First-principles data

Task: estimate the ωB97X-D3(BJ) result for an intermediate in the gas-phase ligand-exchange reaction RhF6 + Al(C2H5)3 → Rh(C2H5)F5 + Al(C2H5)2F (quartet, whose only reacting bonds are the old Rh-F and the new Al-F, off the path).
Answer: aluminum–fluorine distance for the bond that the reaction forms 1.81 Å and Mayer bond order (MBO) of the Al–F bond created during the reaction 0.62

Task: estimate the ωB97X-D3(BJ) result for the gas-phase proton-transfer reaction AlF2I + HI → AlFI2 + HF.
Answer: length of the reacting Al–F bond in the first reactant 1.64 Å, Mayer bond order of the first reactant's reacting aluminum–fluorine bond 1.14, Hirshfeld charge of Al in the first reactant 0.67 e, H–I interatomic distance for the bond undergoing reaction in the second reactant 1.61 Å and Mayer bond order of the second reactant's reacting hydrogen–iodine bond 0.99

Task: estimate the ωB97X-D3(BJ) result for the initial complex formed between Al(OH)2F and H2O in the gas phase before protolytic cleavage to Al(OH)3 and HF (singlet state).
Answer: aluminum–fluorine distance for the bond that the reaction cleaves 1.67 Å, Mayer bond order of the Al–F bond broken in the reaction 1.06, hydrogen–oxygen distance for the bond that the reaction cleaves 0.97 Å, Mayer bond order of the H–O bond broken in the reaction 0.94, aluminum–oxygen distance for the bond that the reaction forms 1.96 Å and Mayer bond order (MBO) of the Al–O bond created during the reaction 0.54